When Zr2Sn2S5Se3 (space group P3m1, No. 156) is calculated with LDA, the theoretical max. energy gap near EF is 0.398 eV and the theoretical electronic gap between occupied and empty levels is 0.398 eV.
We ran HSE06 on a Ga-for-Tl substitution in KTlO2 (space group R-3m, No. 166) (on 1 of 13 sublattice sites) (remark: doubtful: it includes the strain energy of another functional's geometry) and found that its substitution energy E_sub is -2.54 eV.
We ran r2SCAN on La2YAg6Al6 (space group Fmmm) and found that its theoretical band gap is 0.00 eV.
When the neutral Te vacancy in TaPd6Te (space group P4/mmm, No. 123) (32-atom host supercell) is calculated with optB88-vdW, the DOS within ~0.4 eV of EF is 0.519 states/eV per atom.